Simulation summary

amorphous InGaZnO4 cooled from the melt at 3 K/ps, O atom (bonded to 1 In and 2 Ga; 3.63 Å from the defect) at an O vacancy holding one H (charge -1; as H on metal; the missing O was bonded to 2 Ga and 1 Zn; nearest metals Zn at 1.4 Å, Ga at 1.4 Å, Ga at 2.0 Å, Zn at 3.4 Å and Zn at 3.7 Å) by r²SCAN (remark: such values missed their lab check; a learned potential made the glass; it may ionize in a larger cell; metals trap two of the electrons, and in HSE06 such forms are almost never as stable as charge +1) -> ¹⁷O quadrupole coupling C_Q (eQV_zz/h) 5.25 MHz, EFG asymmetry parameter η 0.45